Computed values

| formula | space group | theory | remark | highest Γ-point phonon frequency [cm^-1] |
|---|---|---|---|---|
| yttrium aluminum oxide (Y3AlO6) | Cmc21, no. 36 | r2SCAN meta-GGA | without LO-TO splitting | 757 |
| Cd2SnSiP4 | I-4 | r2SCANh | without LO-TO splitting | 464 |